crystal & system & method & remark & Ir 4f7/2 binding energy (referenced to the Fermi level, calibrated to one measured line) [eV] & Ir 4f7/2 binding energy shift relative to the substrate peak [eV] & initial-state part of BE(Ir 4f7/2) − BE(substrate Ir 4f7/2) [eV] & final-state contribution to the Ir 4f7/2 core-level shift relative to the substrate peak [eV] \\
\hline
pristine Ir(111) & surface Ir atom (bonded to 9 Ir, and to Sn of the adsorbate; level with the adsorbate-free surface's top heavy atom; one of 2 alike) beside intact adsorbed Sn(NMe2)4, θ = 0.98 nm⁻² & r²SCAN ΔSCF on r²SCAN+rVV10 geometries & its lab check passed, but had no case like this; partly dissociated, with a bond stretched by over 18%; at best metastable, as a reacted form is lower & 60.30 & -0.51 & -0.57 & 0.06 \\